First-principles data

| Compound | Case | Method | Remark | Result |
|---|---|---|---|---|
| amorphous In-Ga-Zn oxide (In:Ga:Zn = 3:2:1) | O atom (bonded to 1 In, 1 Ga and 1 Zn; 2.74 Å from the defect) at an O vacancy with one H 3.5 Å away (charge -1; as H on metal; the missing O was bonded to 1 Ga and 3 Zn; the metals nearest to the vacant site are Zn at 1.5 Å, Ga at 1.7 Å, Zn at 2.0 Å, In at 3.3 Å and Ga at 3.5 Å) | LAK on r2SCAN geometries | such values missed their lab check; a learned potential made the glass; metals trap two of the electrons, and in HSE06 such forms are almost never as stable as charge +1 | ¹⁷O quadrupole coupling constant (C_Q) 3.26 MHz |
| monoclinic HfO2 | Hf-site Sr next to Hf-site Ta, charge 0, spin 1/2, about C1 symmetry, nucleus: Hf with 7 O at 2.03 to 2.23 Å, 3.09 Å from the atom with the most spin | r2SCAN on HSE06 geometries | the isotropic part lacks core polarization | Hf-177 isotropic HFCC -7.65 MHz; ¹⁷⁷Hf anisotropic hyperfine parameter b (A∥ = a + 2b) -0.36 MHz |
| CHCCCHCCO* → CHCCCHC* + CO* on Ir(100) | - | harmonic transition-state theory on rev-vdW-DF2 | this method missed its lab check on barriers | log10(k_1/s⁻¹), forward step, T = 200 °C 7.6; log10(k_1/s⁻¹), forward step, T = 300 °C 8.6; log10(k_1/s⁻¹), forward step, T = 400 °C 9.4; common logarithm of the rate constant of the back reaction in s⁻¹ per site, at 300 °C and unit coverages 4.5 |
| amorphous Ga-Zn oxide (Ga:Zn = 2:1) | O atom (bonded to 2 Ga and 1 Zn; 3.87 Å from the defect) at interstitial H (charge +1; as a hydroxyl; nearest metals Zn at 2.4 Å, Ga at 2.4 Å, Ga at 2.5 Å, Zn at 2.6 Å and Ga at 2.7 Å) | DFT-r2SCAN | such values missed their lab check; a learned potential made the glass | ¹⁷O quadrupole coupling constant (C_Q) 4.65 MHz; quadrupolar asymmetry 0.75 |